Simulation summary

crystal; case; functional; remark; result
amorphous HfO2 with 6.7 OH per nm²; "reaction [C6H4FN]H* + Hf(NMe2)4 → [C6H4FN]Hf(NMe2)3* + HNMe2 (Hf(NMe2)4 = tetrakis(dimethylamido)hafnium) at a full inhibitor layer of FC6H4NH2 (bound by FC6H4NH2 + OH* → C6H5NF* + H2O; 3.3 per nm²), less one molecule per cell,, 1.19 nm² cell, gas at 10 Pa"; transition-state theory on r2SCAN+rVV10; "not checked against measurements; one patch of a glass that a learned potential made; other bonds change too; with estimated vibrations"; "log₁₀ of the net reaction rate per surface site (s⁻¹) at 150 °C, side reactions ignored -2.7; log₁₀ of the net reaction rate per surface site (s⁻¹) at 250 °C, side reactions ignored -3.3; log₁₀ of the net reaction rate per surface site (s⁻¹) at 350 °C, side reactions ignored -3.7"
a-SiO2 with a surface OH coverage of 4.1 per nm²; "reaction OH* + Si(OH)(OtBu)3 → C12H27O4Si* + H2O (Si(OH)(OtBu)3 = tris(tert-butoxy)(hydroxy)silane) at a full inhibitor layer of (dimethylamino)trimethylsilane (bound by SiMe3(NMe2) + H* → SiC3H9* + C2H7N; 2.8 per nm²), less one molecule per cell,, lateral cell area 1.45 nm², under 10 Pa of gas"; transition-state theory on r2SCAN+rVV10; "not checked against measurements; one patch of a glass that a learned potential made; the slab has a lower form; with estimated vibrations"; "log₁₀ of the net reaction rate per surface site (s⁻¹) at 150 °C, side reactions ignored -10.7; log₁₀ of the net reaction rate per surface site (s⁻¹) at 250 °C, side reactions ignored -9.3; log₁₀ of the net reaction rate per surface site (s⁻¹) at 350 °C, side reactions ignored -8.3"
bare TiN(100); "reaction [C2H5S]* + MoCl5 → Cl* + [C2H5S]MoCl4* at a full inhibitor layer of ethanethiol (bound by EtSH → C2H5S* + ½ H2; 5.0 per nm²), 1.78 nm² cell, gas at 10 Pa"; transition-state theory on rev-vdW-DF2//r2SCAN+rVV10; "not checked against measurements; from a constrained structure, not a true saddle; in the adsorbed product the ligand only bridges to the surface; its electronic state is in doubt; no saddle was found; other bonds change too; the adsorbed precursor is ionized, so this holds only at about one per cell; the product can fall back, so it assumes a further step that takes 1 s; with estimated vibrations"; "log₁₀ of the net reaction rate per surface site (s⁻¹) at 250 °C, side reactions ignored 3.2; log₁₀ of the net reaction rate per surface site (s⁻¹) at 400 °C, side reactions ignored -0.9; log₁₀ of the net reaction rate per surface site (s⁻¹) at 550 °C, side reactions ignored -3.5"
clean W(110); "reaction [C2H6N]* + MoO2Br2 → Br* + [C2H6N]MoO2Br* at a full inhibitor layer of bis(dimethylamino)dimethylsilane (bound by SiMe2(NMe2)2 → SiC4H12N* + C2H6N*; 1.3 per nm²), lateral cell area 1.48 nm², under 10 Pa of gas"; transition-state theory on optB88-vdW//r2SCAN+rVV10; "not checked against measurements; with estimated vibrations"; "log₁₀ of the net reaction rate per surface site (s⁻¹) at 250 °C, side reactions ignored 4.1; log₁₀ of the net reaction rate per surface site (s⁻¹) at 400 °C, side reactions ignored 4.1; log₁₀ of the net reaction rate per surface site (s⁻¹) at 550 °C, side reactions ignored 4.0"